Simulation summary

At the DFT (r2SCAN) level, F2I2K2Pt in Immm, No. 71 shows an energy of formation of -1.65 eV per atom.
According to DFT (r2SCAN), DyIn3Rh4 in Im-3m, No. 229 (remark: 4f levels left out) has a calculated band gap of 0.00 eV.
At the DFT-PBE level, samarium nitride (SmN) in Fm-3m, No. 225 shows an energy of formation of -1.46 eV per atom. Experiment gives it a formation enthalpy of -330 kJ/mol (rock salt).
According to hybrid DFT (HSE06), Ag2Br3K in P-4m2, No. 115 has a calculated least direct gap of 3.07 eV.